Computed values

crystal & space group & functional & remark & energy of mixing from ZrPt8 and ZrPd8 in the I4/mmm structure [meV/atom] \\
\hline
monoclinic Pt4Pd4Zr & Cm, #8 & mBEEF & doubtful: it includes the strain energy of another functional's geometry & -21.91 \\